We ran r2SCAN on Rh5Be3Zn2 (space group P4/mmm, No. 123) and found that its cell volume per atom is 11.7 Å^3/atom.
When iron(III) oxide (Fe2O3) (space group Cmc21, No. 36) is calculated with r²SCAN+U, the energy gain of noncollinear order over the lowest collinear state is 0.0 meV per magnetic atom, the energy gain of noncollinear order at fixed geometry is 0.0 meV per magnetic atom, the noncoplanar energy gain ΔE vs. the lowest collinear or coplanar spin arrangement is 0.0 meV per magnetic atom, the energy lowering from the trial's own spin structure to the most stable one found, whether collinear or non-collinear is 0.0 meV per magnetic atom, the net magnetic moment per magnetic atom with unconstrained spin directions is 0.00 μ_B and the μ₀M (noncollinearity allowed) is 0.00 T.
We ran HSE06 on ThPTe (space group P21/c, No. 14) and found that its cell volume per atom is 26.6 Å^3/atom.
When WOs5B2 (space group P-6m2, No. 187) is calculated with r2SCAN, the E_f is -0.09 eV per atom.